crystal; space group; system; functional; remark; surface energy [J/m2]
(111)-oriented ScRh3 surface; Pm-3m; thickness t = 6.7 Å; PET-OMat-S (machine-learned potential); -; 1.71
(11-20)-oriented In2Al2NP3 surface; P3m1; thickness t = 3.8 Å; r2SCAN; -; 0.63
SnGe4Se2Te3; R3m; (11-20) surface, 6.2 Å film; HSE06; doubtful: the cell's symmetry or starting geometry may have kept it from a lower structure; 0.30
TaNb2Mo3; Pmma; (001) surface, 9.6 Å film; SevenNet-0 (machine-learned potential); -; 2.81
(010)-oriented strontium disulfide surface; C2/c; thickness t = 11.2 Å; HSE06; -; 0.72
(100)-oriented Cd3Zn2S2Te3 surface; Imm2; thickness t = 6.4 Å; HISS; doubtful: it includes the strain energy of another functional's geometry; 0.34
(010)-oriented In6Ga2Bi surface; C2/m; thickness t = 4.7 Å; PBEsol; -; 0.48
(100)-oriented TiCo surface; Pnma; thickness t = 10.4 Å; HSE06; doubtful: it includes the strain energy of another functional's geometry; 2.48
(110)-oriented sodium tetrafluoroaluminate surface; Cmcm; thickness t = 3.5 Å; vdW-DF2; doubtful: it includes the strain energy of another functional's geometry; 0.54
HfPdCu; I4mm; (110) surface, 14.3 Å film; r2SCAN; -; 1.71
(110)-oriented Pd2AgGa surface; P4/mmm; thickness t = 8.2 Å; r2SCAN; -; 1.19
(110)-oriented MgRuRhSi surface; F-43m; thickness t = 6.3 Å; r2SCAN; -; 1.90
BaCaZnAs2; Cmc21; (110) surface, 8.4 Å film; PBEsol; -; 0.89
MgCdS2; Cm; (010) surface, 6.1 Å film; HSE06; -; 0.53
(100)-oriented InCu3Au4Sn4 surface; C2/m; thickness t = 19.9 Å; r2SCAN; -; 0.62
(100)-oriented InGaTe3 surface; C2; thickness t = 12.8 Å; r2SCAN; -; 0.31
(110)-oriented La3InGe surface; Fmmm; thickness t = 11.6 Å; LDA; doubtful: it includes the strain energy of another functional's geometry; 1.16
(110)-oriented W2Pt3Pd surface; Pmm2; thickness t = 9.0 Å; vdW-DF2; doubtful: it includes the strain energy of another functional's geometry; 1.38
(100)-oriented BaZn2InSn surface; P4/nmm; thickness t = 9.3 Å; HSE06; doubtful: it includes the strain energy of another functional's geometry; 0.70
(100)-oriented BaBiS2F surface; P4/nmm; thickness t = 8.4 Å; PBEsol; -; 0.38
(110)-oriented Nb8Ir surface; I4/mmm; thickness t = 6.8 Å; HSE06; doubtful: it includes the strain energy of another functional's geometry; 2.71
(001)-oriented PtCu2 surface; I41/amd; thickness t = 11.1 Å; MEAM (force field); -; 2.01
(100)-oriented Pd7SnGe2 surface; I4/mmm; thickness t = 4.0 Å; PET-MAD-S 1.6 (machine-learned potential); -; 1.39
(001)-oriented Zr2Zn3 surface; Cmcm; thickness t = 6.3 Å; r2SCAN+SOC; doubtful: it includes the strain energy of another functional's geometry; 1.74